First-principles data

## GaAl<sub>2</sub>BO<sub>6</sub> (space group Pnma, #62)
r2SCAN meta-GGA results
modulus of rigidity (G): 129 GPa
Young modulus: 325 GPa

## Mo<sub>4</sub>S<sub>7</sub> (space group Pm, #6)
r2SCAN+rVV10 results
modulus of rigidity (G): 27 GPa
Young modulus: 69 GPa

## Zn<sub>2</sub>PI (space group I-42d, #122)
r2SCAN+rVV10 results
modulus of rigidity (G): 21 GPa
Young modulus: 56 GPa

## SrLa<sub>2</sub>Si<sub>6</sub>ON<sub>10</sub> (space group P4bm, #100)
r2SCAN meta-GGA results
modulus of rigidity (G): 98 GPa
Young modulus: 242 GPa

## BiNbO4 (space group P2/c)
r2SCAN+rVV10 results
modulus of rigidity (G): 58 GPa
Young modulus: 153 GPa

## ZnHf2Zr3Ta2O16 (space group P1)
r2SCAN meta-GGA results
modulus of rigidity (G): 104 GPa
Young modulus: 268 GPa

## TlAgMn<sub>3</sub>Te<sub>4</sub> (space group Ima2, #46)
r2SCAN+rVV10 results
modulus of rigidity (G): 7 GPa
Young modulus: 19 GPa

## Ta<sub>4</sub>As<sub>3</sub> (space group C2/m, #12)
r2SCAN+rVV10 results
modulus of rigidity (G): 63 GPa
Young modulus: 159 GPa